Simulation summary

Formula & Symmetry & Case & Method & Remark & Result \\
\hline
Ca3YHf2As6 & C2/m & - & DFT (r2SCAN) & - & atomic volume 23.7 Å3/atom \\
Ti2Pt2GeSi & R3m & neutral germanium vacancy (site 2 of 2), 48-atom cell, chemical potentials of the pure elements & r2SCAN+D3(BJ)-ATM & doubtful: it includes the strain energy of another functional's geometry & E_form 4.26 eV \\
Ti2NbSi2 & P4/mbm & zirconium at the titanium position, 1 in every 12 substituted & SevenNet-0 (machine-learned potential) & - & energy of substitution 0.19 eV \\
V3Al & Pm-3n & indium at the aluminum position, In doping level: 25% & DFT (PBEsol) & - & average DOS within approximately ±0.4 eV of the Fermi level 1.357 states/eV per atom \\
weberite-type Na2Te2O7 & - & nitrogen at the oxygen position (3-fold site), 1 in every 28 substituted & hybrid DFT (HSE06) & - & theoretical maximum bandgap in the neighbourhood of the Fermi energy 2.588 eV; theoretical HOMO-LUMO gap 2.588 eV; total spin moment per cell 1 μB; highest spin moment of any atom 0.600 μB \\
RhZnSn & F-43m & nickel at the zinc position, 1 in every 8 substituted & AM05 & doubtful: it includes the strain energy of another functional's geometry & energy of substitution 0.73 eV \\
CaRu2Ga3 & Cmcm & - & DFT (r2SCAN) & - & unit-cell edge length a 9.627 angstrom; b-axis lattice constant 7.763 angstrom; lattice parameter c 5.795 angstrom; density 6.923 g/cm^3; mean nearest-neighbour (NN) spacing 2.561 angstrom; minimum distance between any two atoms 2.467 angstrom \\
Ba2CN2Br2 & C2/m & neutral bromine self-interstitial, calculated in a cell of 28 atoms & rMGGAC & - & total spin moment per cell 1 μB; highest spin moment of any atom 0.153 μB \\
stannite copper zinc silicon selenide & - & indium at the zinc position, 1 in every 4 substituted & MACE-MPA-0 (machine-learned potential) & - & energy of substitution 0.62 eV \\
KHgTlTe & F-43m & - & TASK & - & theoretical energy gap 2.23 eV \\
Mn2Fe3Co2 & C2/m & - & MEAM (force field) & - & bulk modulus 178 GPa \\
MgO8Cl2 & P21/c & nitrogen at the oxygen position (site 4 of 4), 1 in every 32 substituted & WC & - & total spin moment per cell 1 μB; highest spin moment of any atom 0.657 μB \\